{"formula": "Fe6CdSi", "sg": "R-3m", "xc": "DFT-LDA", "largest spin moment on one atom [μB]": 2.445}